crystal & symmetry & theory & result \\
\hline
ordered GaSb₀.₂₅As₀.₇₅ & P-43m & r2SCAN+rVV10 & mean vibrational wavenumber of the Ga sublattice 173 cm-1; mean vibrational wavenumber of the Sb sublattice 143 cm-1; mean vibrational wavenumber of the As sublattice 181 cm-1 \\
Cs2La2CeS6 & C2/m & r2SCAN+rVV10 & mean vibrational wavenumber of the Cs sublattice 57 cm-1; mean vibrational wavenumber of the La sublattice 110 cm-1; mean vibrational wavenumber of the Ce sublattice 130 cm-1; mean vibrational wavenumber of the S sublattice 199 cm-1 \\
Tm2CdS4 & Fd-3m & r2SCAN & mean vibrational wavenumber of the Tm sublattice 105 cm-1; mean vibrational wavenumber of the Cd sublattice 100 cm-1; mean vibrational wavenumber of the S sublattice 240 cm-1 \\
K2PtSe2 & Immm & r2SCAN+rVV10 & mean vibrational wavenumber of the K sublattice 117 cm-1; mean vibrational wavenumber of the Pt sublattice 115 cm-1; mean vibrational wavenumber of the Se sublattice 150 cm-1 \\
Hf₂NiRuSb₂ & I-42d & r2SCAN & mean vibrational wavenumber of the Hf sublattice 127 cm-1; mean vibrational wavenumber of the Ni sublattice 196 cm-1; mean vibrational wavenumber of the Ru sublattice 195 cm-1; mean vibrational wavenumber of the Sb sublattice 155 cm-1 \\
ZnPt₃O₈ & R-3m & r2SCAN+rVV10 & mean vibrational wavenumber of the Zn sublattice 166 cm-1; mean vibrational wavenumber of the Pt sublattice 196 cm-1; mean vibrational wavenumber of the O sublattice 484 cm-1 \\
calcite-type FeBO3 & R-3c & r2SCAN+U & mean vibrational wavenumber of the Fe sublattice 243 cm-1; mean vibrational wavenumber of the B sublattice 886 cm-1; mean vibrational wavenumber of the O sublattice 524 cm-1 \\
barium tetrafluoroborate & C2/m & r2SCAN & mean vibrational wavenumber of the Ba sublattice 91 cm-1; mean vibrational wavenumber of the B sublattice 908 cm-1; mean vibrational wavenumber of the F sublattice 349 cm-1 \\
ZnNiO₂ & R-3m & r2SCAN+U & mean vibrational wavenumber of the Zn sublattice 179 cm-1; mean vibrational wavenumber of the Ni sublattice 226 cm-1; mean vibrational wavenumber of the O sublattice 389 cm-1 \\
In2BiAs & I-42d & r2SCAN+rVV10 & mean vibrational wavenumber of the In sublattice 113 cm-1; mean vibrational wavenumber of the Bi sublattice 85 cm-1; mean vibrational wavenumber of the As sublattice 164 cm-1 \\
LiUNbO₆ & P2₁/c & r2SCAN & mean vibrational wavenumber of the Li sublattice 316 cm-1; mean vibrational wavenumber of the U sublattice 153 cm-1; mean vibrational wavenumber of the Nb sublattice 254 cm-1; mean vibrational wavenumber of the O sublattice 412 cm-1 \\
half-Heusler YPdBi & F-43m & r2SCAN & mean vibrational wavenumber of the Y sublattice 142 cm-1; mean vibrational wavenumber of the Pd sublattice 114 cm-1; mean vibrational wavenumber of the Bi sublattice 94 cm-1 \\